Calculated properties

Calculations on a surface Rh atom (bonded to H and 9 Rh, and to C and Pt of the adsorbate; 0.1 Å above the adsorbate-free surface's top heavy atom) beside intact adsorbed Pt(MeCp)Me3 on bare Rh(111) slab (areal coverage of 1.01 per square nanometer) with r²SCAN ΔSCF on r²SCAN+rVV10 geometries (remark: its lab check passed, but had no case like this; partly dissociated, with a bond stretched by over 18%) yield a Rh 3d5/2 BE (vs. E_F, one-point calibration to experiment) of 307.13 eV, a Rh 3d5/2 chemical shift referenced to the substrate's own Rh 3d5/2 line of -0.09 eV, a Rh 3d5/2 BE shift from the substrate line (initial-state part only) of -0.17 eV and a final-state component of the Rh 3d5/2 CLS (referenced to the substrate line) of 0.08 eV.